DFT results

At the rev-vdW-DF2 level, atomic Ir adsorbed on Al/Ir-terminated IrAl(110) precovered with 3.9 I per nm² (1.02 nm² cell) shows a minimum bond length from adsorbed-species iridium to surface aluminum of 2.40 angstrom and a shortest bond from adsorbate Ir to surface Ir of 2.88 angstrom.